First-principles data

Ba0.5Ca0.5TiO3/La0.5Y0.5Al0.25Sc0.75O3 on a (001) SrTiO3 substrate | a dielectric-dependent hybrid+SOC | valence-band edge of Ba0.5Ca0.5TiO3 above that of La0.5Y0.5Al0.25Sc0.75O3 0.167 eV | calculated bandgap of Ba0.5Ca0.5TiO3 3.390 eV | calculated bandgap of La0.5Y0.5Al0.25Sc0.75O3 6.432 eV
potassium tantalate/KTa0.75Sb0.25O3 on a (001) KTaO3 substrate | a dielectric-dependent hybrid+SOC | valence-band edge of KTaO3 above that of KTa0.75Sb0.25O3 0.129 eV | calculated bandgap of KTaO3 3.775 eV | calculated bandgap of KTa0.75Sb0.25O3 4.103 eV
In0.0625Al0.9375As0.25Sb0.75/ZnSTe (Te content 87.5%) on a (110) ZnS0.125Te0.875 substrate | HSE06+SOC | valence-band edge of In0.0625Al0.9375As0.25Sb0.75 above that of ZnS0.125Te0.875 0.445 eV | calculated bandgap of In0.0625Al0.9375As0.25Sb0.75 1.342 eV | calculated bandgap of ZnS0.125Te0.875 1.927 eV
AlGaN (Al content 68.75%)/gallium nitride on a (0001) AlN substrate | HSE06+SOC (remark: this method failed a lab check: barrier for holes) | valence-band edge of Al0.6875Ga0.3125N above that of GaN -0.608 eV
ZnCdSe (Zn content 93.75%)/AlPSb (Sb content 18.75%) on a (110) Ge substrate | HSE06+SOC | valence-band edge of Zn0.9375Cd0.0625Se above that of AlP0.8125Sb0.1875 -0.617 eV | calculated bandgap of Zn0.9375Cd0.0625Se 2.235 eV | calculated bandgap of AlP0.8125Sb0.1875 1.595 eV
CdZnO (Cd content 12.5%)/MgZnO (Mg content 6.25%) on a (0001) Cd0.125Zn0.875O substrate | HSE06+SOC (remark: this method failed a lab check: barrier for holes) | valence-band edge of Cd0.125Zn0.875O above that of Mg0.0625Zn0.9375O 0.115 eV
Al0.5Ga0.5N/Al0.625Ga0.375N on AlN(0001) | HSE06+SOC (remark: this method failed a lab check: barrier for holes) | valence-band edge of Al0.5Ga0.5N above that of Al0.625Ga0.375N 0.155 eV
AlGaN (Al content 43.75%)/InGaN (In content 6.25%) on a (0001) GaN substrate | HSE06+SOC (remark: this method failed a lab check: barrier for holes) | valence-band edge of Al0.4375Ga0.5625N above that of In0.0625Ga0.9375N -0.373 eV
β-(Al0.375Ga0.625)2O3/β-(Al0.125Ga0.875)2O3 on a (010) β-Al0.25In0.25Ga1.5O3 substrate | a dielectric-dependent hybrid+SOC (remark: this method failed a lab check: barrier for holes) | valence-band edge of β-(Al0.375Ga0.625)2O3 above that of β-(Al0.125Ga0.875)2O3 -0.024 eV
GaN/Al0.375Ga0.625N on GaN(10−10) | HSE06+SOC (remark: this method failed a lab check: barrier for holes) | valence-band edge of GaN above that of Al0.375Ga0.625N 0.232 eV
AlGaN (Al content 43.75%)/AlGaN (Al content 56.25%) on a (0001) GaN substrate | HSE06+SOC (remark: this method failed a lab check: barrier for holes) | valence-band edge of Al0.4375Ga0.5625N above that of Al0.5625Ga0.4375N 0.048 eV
Ba0.5Ca0.5SnO3/lanthanum scandate on a (001) Ba0.5Ca0.5SnO3 substrate | a dielectric-dependent hybrid+SOC | valence-band edge of Ba0.5Ca0.5SnO3 above that of LaScO3 -0.692 eV | calculated bandgap of Ba0.5Ca0.5SnO3 4.005 eV | calculated bandgap of LaScO3 6.177 eV